α-cristobalite SiO2(101) with 4.9 single silanols per nm², band of the bend of CH bonded to two C and Hf (the 6th highest in wavenumber of 6 such; 3 modes per cell) at the reacting site after the step O-H* + HfCp(NMe2)3 → O-Hf(C5H5)(NMe2)2* + HNMe2, 1.6 nm² cell
functional: rev-vdW-DF2
remark: not checked against measurements; the product may have lower forms
infrared intensity (per cell, field normal to the surface): 40 km/mol

otherwise H-covered Si(110), band of the bend of H bonded to two Si (one mode per cell) at the reacting site after the step SiH2Cl* → SiH* + HCl(g) (at two bonded surface atoms (Si-SiH2Cl and Si-H)), 1.3 nm² cell
functional: PBEsol
remark: not checked against measurements; the product may have lower forms; rough, from few k-points
infrared intensity (per cell, summed over both in-plane directions): 1000 km/mol

β-Si3N4(0001) with surface densities of 6.0 nm⁻² for NH2 and 6.0 nm⁻² for NH, band of the rock of CH3 bonded to Si (the 3rd highest in wavenumber of 4 such; one mode per cell) at the reacting site after the step N-H* + SiMe3(NMe2) → N-SiMe2(NMe2)* + CH4, 1.5 nm² cell
functional: PBEsol
remark: not checked against measurements; the product may have lower forms; rough, from few k-points
infrared intensity (per cell, summed over both in-plane directions): 0.8 km/mol

AlN(10-10) with 1 ML NH2 atop surface Al and 1 ML H atop surface N (one per site), band of the bend of NH bonded to three Al (the higher in wavenumber of 2 such; one mode per cell) at the reacting site before the step N-H* + MoO2Cl2 → N-MoO2Cl* + HCl, 0.9 nm² cell
functional: rev-vdW-DF2
remark: not checked against measurements
infrared intensity (per cell, field normal to the surface): 0.0 km/mol

hydroxyl-terminated α-Al2O3(0001) (15.3 μ-OH/nm²), band of the bend of CH bonded to two C (mixed with the bend of OH bonded to two Al and Hf; the 5th highest in wavenumber of 7 such; one mode per cell) at the reacting site after the step O-H* + Hf(MeCp)2Me(OMe) → O-Hf(MeCp)2(OMe)* + CH4, 1.4 nm² cell
functional: PBEsol
remark: not checked against measurements; the product may have lower forms
infrared intensity (per cell, field normal to the surface): 0.5 km/mol